GGA-PBE run on B4 magnesium oxide, (101̄0) slab, 5.7 Å thick film (remark: doubtful: it includes the strain energy of another functional's geometry) finished: surface formation energy = 1.4 J/m^2 [experiment: MgO (Fm-3m): surface energy = 1.2 J/m² (298 K)]